DFT results

Hf3Fe2Si3 in Cmcm, (021) surface plane, outermost layer HfFe, subsurface Si
functional: r2SCAN
out-of-plane displacement of outer hafnium atoms (positive away from the slab centre): -0.19 angstrom
out-of-plane displacement of outer iron atoms (positive away from the slab centre): -0.05 angstrom